amorphous InGaZnO4 cooled from the melt at 3 K/ps, O atom (bonded to 2 In, 1 Ga and 1 Zn at 1.89 to 2.24 Å), sample 8, generated by quenching, no defect introduced / r²SCAN with semicore states (remark: such values missed their lab check; a learned potential made the glass) / ¹⁷O quadrupolar coupling constant C_Q: -1.96 MHz